{"compound": "K2FeNpO6", "space_group": "Fm-3m", "method": "r²SCAN+U", "formation energy [eV/atom]": -2.35}
{"compound": "SrCaZnAl", "space_group": "F4̄3m", "method": "DFT-r2SCAN", "formation energy [eV/atom]": -0.17}
{"compound": "KV(SO₄)₂", "space_group": "R3̄", "method": "r²SCAN+U", "formation energy [eV/atom]": -1.98}
{"compound": "SrN₂", "space_group": "P4₂/mnm", "method": "DFT-r2SCAN", "formation energy [eV/atom]": -0.59}
{"compound": "CoSbO₂I", "space_group": "P2₁/m", "method": "r²SCAN+U+rVV10", "formation energy [eV/atom]": -1.04}
{"compound": "C₁₂H₂₂O₄Pb", "space_group": "P1̄", "method": "r²SCAN+rVV10", "formation energy [eV/atom]": -0.39}
{"compound": "V₁₄MoAl", "space_group": "P4/mmm", "method": "DFT-r2SCAN", "formation energy [eV/atom]": -0.06}
{"compound": "C₂F₄", "space_group": "P2₁/c", "method": "r²SCAN+rVV10", "formation energy [eV/atom]": -1.27}
{"compound": "C₈H₁₆N₂O₂S₂", "space_group": "P2₁/c", "method": "r²SCAN+rVV10", "formation energy [eV/atom]": -0.26}
{"compound": "CaEuAuN", "space_group": "Cmcm", "method": "DFT-r2SCAN", "formation energy [eV/atom]": -0.99}
{"compound": "Mg3In4Bi", "space_group": "C2/m", "method": "DFT-r2SCAN", "formation energy [eV/atom]": -0.07}
{"compound": "ScIn₂Al", "space_group": "P4/mmm", "method": "DFT-r2SCAN", "formation energy [eV/atom]": -0.37}